Calculated properties

formula, space group, system, method, remark, result
diamond cubic Si, "Fd-3m, No. 227", "Coᵢ defect, charge 0, spin 1/2, about D3d symmetry, nucleus: Si with 4 Si at 2.36 Å, 5.88 Å from the atom with the most spin, mean of 2 alike", DD-PBE0 on HSE06 geometries, not HSE06's ground state; the isotropic part lacks core polarization, isotropic ²⁹Si hyperfine coupling a -1.00 MHz; axial ²⁹Si hyperfine coupling b (A∥ = a + 2b) -0.23 MHz
reaction RhCl(PF₃)₂* + Si* → Rh(PF₃)₂* + SiCl* on the Rh(211) surface, -, -, harmonic transition-state theory on r²SCAN+rVV10//rev-vdW-DF2, "the same calculation in rev-vdW-DF2 missed its lab check on barriers; a lower path, on which other bonds change too, may exist; the barrier may be far too high, as the path may not begin at the reactant's lowest pose; the slab's lower magnetic state isn't used", "log10 of the backward rate constant in s⁻¹ (300 °C, per site at unit coverages) -4.0"
amorphous InGaO_x (In/Ga = 1/5), -, "O atom (bonded to 1 In and 2 Ga; 3.08 Å from the defect) at an O vacancy with two H 4.2 and 7.2 Å away (charge +2; as one H on metal and a hydroxyl; the missing O was bonded to 3 Ga; the metals nearest to the vacant site are Ga at 1.9 Å, Ga at 2.2 Å, Ga at 2.3 Å, Ga at 3.0 Å and Ga at 3.0 Å)", r2SCAN, "not checked against measurements; a learned potential made the glass; without the cell's charged background, about 0.2 eV higher per unit of positive charge; with the core hole its sign may differ", initial-state O 1s binding-energy shift (relative to its element's mean in the defect-free film) 0.21 eV; initial-state O 1s binding-energy shift (relative to the same atom without the defect) -0.13 eV
a-TiO₂, -, "one N2 molecule, at one cell's bottleneck, in a ring of 7 Ti and 7 O atoms, centred 1.51 Å from the nearest atom of the undisturbed glass, closest contact N to Ti 2.21 Å", r²SCAN on r²SCAN+rVV10 geometries, not checked against measurements; a learned potential made the glass; bonds of the glass change; a lower path may be missing, "barrier to permeation (highest point of the easiest path through the glass, relative to the free gas) 4.04 eV; barrier to diffusion (highest point of the easiest path through the glass, relative to the lowest site) 2.61 eV"
Ru on B's site in free-standing monolayer h-BN, -, -, r²SCAN+rVV10+SOC, the conduction band edge is a weakly bound state; such values missed their lab check, transition level below conduction band (+1/0) 4.98 eV; transition level below conduction band (0/-1) 1.64 eV
Al₂MgO₄ spinel, -, Hf_Mg defect, DD-RSH-CAM, "spin-orbit coupling matters here, and is left out; less sure for a partly filled d or f shell; a charge may not be stable; the host's gap may be too wide", transition level above valence band (+1/0) 8.16 eV; transition level below conduction band (+1/0) 1.08 eV; transition level above valence band (0/-1) 8.26 eV; transition level below conduction band (0/-1) 0.98 eV
atomic chlorine adsorbed on suspended monolayer 2H-WS₂ subjected to 2% equibiaxial tension, -, -, r²SCAN+rVV10, -, most stable charge with Fermi level in mid gap 0.00 e
CF₃CHO on I/Ir(111) at an I precoverage of 2.9 atoms/nm², -, slab area 1.03 × 10⁻¹⁴ cm² per cell, optB88-vdW//rev-vdW-DF2, the same calculation in rev-vdW-DF2 missed its lab check on clean surfaces, adsorption energy (negative if bound) -1.26 eV; change in adsorption energy from the clean surface (positive if weaker) -0.11 eV
monoclinic HfO₂, "P2₁/c, No. 14", "N_O-v_O complex, at O sites with 4 Hf neighbors (average 2.20 Å) and 4 Hf neighbors (average 2.20 Å), spin moment 1 μB in the 0 charge state and 0 μB in the -1 charge state, with the 0 charge state in a metastable structure", HISS, such values missed their lab check, emission width at 0 K (electron capture at charge 0) 0.49 eV
Mo, "Im-3m, No. 229", "adsorbed P* on the (110) facet, unreconstructed vicinal (5 4 -1), [1-11] step edges, 11.5 Å wide terraces, linear coverage of one P per 8.1 Å of step, step site with Mo neighbours 2 foot, 1 terrace, 1 edge", RPBE on rescaled PBEsol geometries, not checked against measurements, energy relative to its best terrace site -0.25 eV
cubic ZnS, -, Fᵢ defect, r2SCAN, -, Bader charge of the F atom (defect charge +1) -0.65 e; Bader charge of the F atom (defect charge -1) -0.82 e
"Zn₀.₆₇Mg₀.₃₃O in the flat-layer P6_3/mmc-type hexagonal structure (planarity imposed), 16.7% of cation sites occupied by Sr", -, "fully relaxed Zn₂₄Mg₁₆Sr₈O₄₈ supercell, one special quasi-random structure", r2SCAN, the same calculation in HSE06 missed its lab check, calculated band gap (counting any defect levels) 2.1 eV
aqueous Zr-O scission with F⁻ as the etching species (Zr(OH)₃-OZr(OH)₃ cluster for ZrO₂), -, "no additional explicit waters, 1 M etchant, path with the incoming group binding the metal first", PBE0-D3(BJ)/SMD//B3LYP-D4, "this method missed its lab check; includes the metal's uptake of water; the metal may hold too few waters; with so few waters the separated reactants lie too high, so the etchant seems too reactive; forms with a further bridge, which can be much lower, were left out", "Gibbs energy of the reactant complex relative to the separated reactants (25 °C) -51.2 kJ/mol; Gibbs energy of the first transition state relative to the separated reactants (Zr-F forms, 25 °C) -31.7 kJ/mol; Gibbs energy of the intermediate relative to the separated reactants (with the bond whole and a new group other than water on the metal, 25 °C) -93.6 kJ/mol; Gibbs energy of the second transition state relative to the separated reactants (Zr-O breaks, 25 °C) -7.8 kJ/mol; Gibbs energy of the product complex relative to the separated reactants (25 °C) -13.9 kJ/mol"
"Si(OH)₃-Si(SiH₃)₃ + HO₂⁻ reaction in water (Si–Si bond oxidation, silicon cluster model)", -, "reactants plus 3 explicit H2O, etchant conc. 1 M, multistep oxidative route", ωB97M-V/SMD//B3LYP-D4, this method missed its lab check, "Gibbs energy of the reactant complex relative to the separated reactants (25 °C) -22.8 kJ/mol; Gibbs energy of the first transition state relative to the separated reactants (Si-O forms and H transfer, 25 °C) 17.8 kJ/mol; Gibbs energy of the intermediate relative to the separated reactants (adduct, 25 °C) -5.0 kJ/mol; Gibbs energy of the second transition state relative to the separated reactants (Si-O forms, Si-Si breaks, O-O breaks and H transfer, 25 °C) 10.9 kJ/mol; Gibbs energy of the product complex relative to the separated reactants (25 °C) -522.8 kJ/mol"
Cu, "Fm-3m, No. 225", "Ni_Cu-N_i pair, 108 atoms in the defect-free supercell", r2SCAN, -, Ni-N distance (in the most stable configuration found) 1.80 Å
Si₂H₆ on Mo₃Si(110) with Si termination and an I precoverage of 5.9 per nm², -, slab area 1.35 × 10⁻¹⁴ cm² per cell, r²SCAN+rVV10//rev-vdW-DF2, the same calculation in rev-vdW-DF2 missed its lab check on clean surfaces; it may split as it lands; an adsorbate has partly split; it binds differently on the clean surface, change in adsorption energy from the clean surface (positive if weaker) 1.58 eV
Si3H8 adsorbed on Si-terminated C54-TiSi2(111) precovered with 3.7 N(CH3)2 per nm², -, 1.36 nm² cell, optB88-vdW//rev-vdW-DF2, the same calculation in rev-vdW-DF2 missed its lab check on clean surfaces; an adsorbed state may be short-lived; it may split as it lands, adsorption energy (negative if bound) -0.58 eV
zircon-type ZrSiO₄, -, Au_Zr defect, DD-RSH-CAM, -, "distance from the Au atom to its nearest neighbour, O (charge -1) 2.00 Å; displacement of the Au atom from the lattice site (charge -1) 0.21 Å; distance from the Au atom to its nearest neighbour, O (charge -2) 2.21 Å; displacement of the Au atom from the lattice site (charge -2) 0.00 Å; distance from the Au atom to its nearest neighbour, O (charge -3) 2.32 Å; displacement of the Au atom from the lattice site (charge -3) 0.00 Å"
hydrogenated amorphous Si network (H₁₂Si₁₀₈) in which 10% of the atoms are H, -, "reaction Si-H + H2S → Si-SH + H2 of one molecule with one Si-H bond, one bond chosen as typical (1.49 Å), attacked Si coordinated by 2 H and 2 Si, leaving H by 1 Si", PBE0-D3(BJ) on r²SCAN+rVV10 geometries, "barely checked against measurements; a learned potential made the glass; some cells of the glass have a lower form; probably about 0.2 eV too low, to judge by coupled cluster on molecules", transition-state energy (relative to the free gas and the empty glass) 1.52 eV
α-cristobalite SiO₂(101) surface with 4.9 single silanol groups per nm², -, "band of the O-H stretch of weakly hydrogen-bonded OH bonded to Si (the lower in wavenumber of 2 such; 4 modes per cell) at the reacting site after the step O-SiMe3* + BCl3 → O-BCl2* + SiMe3Cl (earlier: SiMe3(NMe2) binds at O-H and loses NMe2 as HNMe2), computational cell 1.6 nm² in area", rev-vdW-DF2, not checked against measurements; the product may have lower forms, "infrared intensity (per cell, field normal to the surface) 140 km/mol"
3C-GaP, -, "Mg_Ga-N_P complex, charge state -1, C_3v symmetry", RPBE at r²SCAN's lattice, -, "mean distance from N to 3 Ga neighbours (for the defect's N, 64-site cell, one k-point) 2.020 Å; bond length Mg-N (at the defect, 64-site cell, one k-point) 2.104 Å"
the aqueous reaction H2O + Si(OH)2(OSiH3)(CH2CH2CF3) → SiH3(OH) + Si(OH)3(CH2CH2CF3), -, "undissociated molecules at 1 mol/L in pure water, no explicit solvent", r²SCAN-D4/SMD//B3LYP-D4, checked against only a few measurements, Gibbs energy of reaction at 25 °C 6.4 kJ/mol
zinc-blende GaAs, -, "Mg_Ga-v_As complex, lowest-energy configuration for each charge state", HSE06, the spin is unsure, "change in formation energy at a hydrostatic volume change of -1.5% (charge -2, Fermi level at the valence band top) -142 meV; change in formation energy at a hydrostatic volume change of +1.5% (charge -2, Fermi level at the valence band top) 120 meV; change in formation energy at -2% biaxial strain in the (001) plane in the most favourable orientation (charge -2, Fermi level at the valence band top) -709 meV; change in formation energy at +2% biaxial strain in the (001) plane in the most favourable orientation (charge -2, Fermi level at the valence band top) -250 meV; change in formation energy at -1% strain under uniaxial stress along [110] in the most favourable orientation (charge -2, Fermi level at the valence band top) -267 meV; change in formation energy at +1% strain under uniaxial stress along [110] in the most favourable orientation (charge -2, Fermi level at the valence band top) -88 meV"
zinc-blende ZnSe, "F-43m, No. 216", "N_Se-v_Se complex, charge -1, Cs symmetry, local vibrational mode: the highest of 4, mainly a stretch of Zn-N", PBEsol at r²SCAN's lattice, the structure may be metastable in r2SCAN, "harmonic wavenumber (64-site cell, one k-point) 583 cm-1"
gaseous Ga2(C5H10N)2(Me)4 in the saturated vapor over solid Ga2(C5H10N)2(Me)4 (C5H10N has SMILES [NH-]C1CCCC1), -, "molecular crystal, space group P21, hypothetical packing copied from the Al analogue", PBE0-D4//rev-vdW-DF2, "the same calculation in rev-vdW-DF2 missed its lab check on differences between like compounds; melting and decomposition are ignored; this method overstates metal-organics' vapor pressures, on average over tenfold", mole fraction (at the temperature where the vapor pressure is 1 Torr) 1
amorphous InZnO_x (In/Zn = 1/5), -, "O atom (bonded to 4 Zn at 1.99 to 2.20 Å), pristine structure from quench run 5", LAK on r²SCAN geometries, such values missed their lab check; a learned potential made the glass, quadrupole coupling C_Q of ¹⁷O 2.51 MHz
single nickel adatom on gold (111) subjected to 1.5% in-plane biaxial compression, -, -, transition-state theory on PBEsol with r²SCAN+rVV10's prefactor, "not checked against measurements; only a scale, as the barrier is under 3 kT", rate per path of hopping in the easiest direction (400 °C) 2.7e+11 s⁻¹
non-crystalline In–Ga–Zn oxide with [In]:[Ga]:[Zn] = 4:1:1, -, "O atom (bonded to 4 In; 3.69 Å from the defect) at an O vacancy (charge +2; the missing O was bonded to 2 In and 1 Ga; nearest metals In at 2.0 Å, Ga at 2.1 Å, In at 2.7 Å, Zn at 3.1 Å and Ga at 3.1 Å)", LAK on r²SCAN geometries, such values missed their lab check; a learned potential made the glass, quadrupole coupling C_Q of ¹⁷O 2.83 MHz
VN, "P-6m2, No. 187", "Ir_N defect, rich limits from the elemental reference phases or the onset of spontaneous vacancy formation, neglecting secondary compound phases", optB86b-vdW on r²SCAN geometries, not checked against measurements; may not be converged with the cell's size, "solution energy (V-rich, Ir from bulk Ir) 7.24 eV; solution energy (N-rich, Ir from bulk Ir) 9.97 eV"
cubic SrTiO3, Pm-3m, interstitial Ar, DD-RSH-CAM, the carriers may be the host's own; a lower state may be missing; the guest may have taken a host atom's site; this method missed its lab check, transition level above valence band (+2/0) 2.59 eV; transition level below conduction band (+2/0) 1.68 eV
product complex of the gas-phase reaction Hf(N(CH3)2)4 + C6H5OH → Hf(OC6H5)(N(CH3)2)3 + HN(CH3)2, -, "singlet; second reactant: a molecular model of a phenolic hydroxyl; surface modeled: an oxidised carbon mask, or a resist", PBE0-D3(BJ)//ωB97X-D3(BJ), not checked against measurements, enthalpy at 298 K relative to the separated reactants -147.1 kJ/mol
AlN(10-10) with 1 ML of OH on Al and 1 ML of H on N (1 ML = one per top-layer atom of that element), -, "surface O atom (bonded to 2 H and Al; donating an H bond to Cl, donating an H bond to O; level with the adsorbate-free surface's top heavy atom) beside intact adsorbed AlCl3, adsorption density 1.08 nm⁻²", HSE06 ΔSCF on r²SCAN+rVV10 geometries, "its lab check passed, but had no case like this; the surface is metastable, as it has a lower form; a bond of the surface opens", "core-level O 1s binding energy (from the vacuum level of the adsorbate-free surface, calibrated to one measured line) 538.78 eV"